DFT results

crystal & space group & theory & result \\
\hline
monoclinic C₁₀H₁₁CoNO₈ & P2₁ & r2SCAN+rVV10 & C11 48.4 GPa; C12 20.4 GPa; C13 36.3 GPa; C22 42.5 GPa; C23 18.3 GPa; C33 65.3 GPa \\
monoclinic Sr₂InTaO₆ & C2/m & r2SCAN meta-GGA & C44 55.3 GPa; C55 85.4 GPa; C66 58.5 GPa; C15 -2.8 GPa; C25 -10.1 GPa; C35 -14.9 GPa \\
monoclinic Sb₂TeS₂ & C2/m & r2SCAN+rVV10 & C11 29.4 GPa; C12 14.1 GPa; C13 7.6 GPa; C22 73.1 GPa; C23 9.5 GPa; C33 23.0 GPa \\
MnCo4Al3 & Pmmm & r2SCAN meta-GGA & C44 90.0 GPa; C55 159 GPa; C66 160 GPa \\
triclinic Mn₃V₂Si₃O₁₂ & P-1 & r2SCAN+U & C11 242 GPa; C12 120 GPa; C13 124 GPa; C22 243 GPa; C23 120 GPa; C33 243 GPa \\
tetragonal TiAl₃ & I4/mmm & r2SCAN meta-GGA & C11 220 GPa; C12 80.4 GPa; C13 52.4 GPa; C33 231 GPa; C44 99.5 GPa; C66 128 GPa \\
sibirskite (CaBO₂(OH)) & - & r2SCAN meta-GGA & C44 56.4 GPa; C55 37.7 GPa; C66 29.4 GPa; C15 2.2 GPa; C25 0.1 GPa; C35 33.6 GPa \\
orthorhombic GdPd₂Ga & Pnma & r2SCAN meta-GGA & C44 32.5 GPa; C55 45.1 GPa; C66 40.2 GPa \\
monoclinic GeSeF & C2/m & r2SCAN+rVV10 & C11 26.5 GPa; C12 3.7 GPa; C13 4.6 GPa; C22 108 GPa; C23 11.6 GPa; C33 20.4 GPa \\
Y2GaSi & P21/m & r2SCAN meta-GGA & C44 83.2 GPa; C55 56.3 GPa; C66 56.2 GPa; C15 -6.3 GPa; C25 6.5 GPa; C35 -4.6 GPa \\
triclinic CaFeV(P₂O₇)₂ & P1 & r2SCAN+U & C45 6.9 GPa; C46 4.2 GPa; C56 -3.0 GPa \\
monoclinic Sr₂CaIn₂Sb₄ & C2/m & r2SCAN+rVV10 & C11 57.5 GPa; C12 25.9 GPa; C13 16.3 GPa; C22 67.3 GPa; C23 35.4 GPa; C33 58.0 GPa \\
orthorhombic Ca₂MgAsP & Cmc2₁ & r2SCAN meta-GGA & C44 30.9 GPa; C55 42.4 GPa; C66 38.2 GPa \\
rhombohedral KZn(BH₄)₃ & R3 & r2SCAN meta-GGA & C11 14.2 GPa; C12 5.7 GPa; C13 4.1 GPa; C33 13.7 GPa; C44 0.7 GPa; C14 -1.0 GPa \\
MnIn2SnO6 & R3 & r2SCAN+U & C15 0.6 GPa \\
orthorhombic SrMgGe & Pnma & r2SCAN meta-GGA & C44 46.9 GPa; C55 32.0 GPa; C66 41.2 GPa \\
Ca5Al2Ge2N8 & Pbcn & r2SCAN meta-GGA & C44 74.6 GPa; C55 63.1 GPa; C66 82.0 GPa \\
monoclinic AuSbTe₄ & C2/m & r2SCAN+rVV10 & C44 12.8 GPa; C55 9.5 GPa; C66 15.1 GPa; C15 3.0 GPa; C25 -1.1 GPa; C35 1.6 GPa \\
cubic LiNbRhIn & F-43m & r2SCAN meta-GGA & C11 212 GPa; C12 118 GPa; C44 91.3 GPa \\
monoclinic ordered PdGa₀.₅Al₀.₅ & P2₁ & r2SCAN meta-GGA & C46 -2.9 GPa \\
tetragonal Ba₂Ag₄Ga₃Sn & P-4m2 & r2SCAN meta-GGA & C11 89.4 GPa; C12 22.2 GPa; C13 50.6 GPa; C33 71.3 GPa; C44 20.5 GPa; C66 11.6 GPa \\
rhombohedral Ba₂IrZn & R3m & r2SCAN+rVV10 & C11 59.0 GPa; C12 34.2 GPa; C13 6.7 GPa; C33 21.7 GPa; C44 1.6 GPa; C14 0.8 GPa \\
RbMg3CdSb3 & Pmm2 & r2SCAN+rVV10 & C44 7.8 GPa; C55 7.4 GPa; C66 16.1 GPa \\
trigonal BeSe & P-3m1 & r2SCAN+rVV10 & C11 143 GPa; C12 37.7 GPa; C13 4.7 GPa; C33 34.5 GPa; C44 5.7 GPa; C14 0.7 GPa \\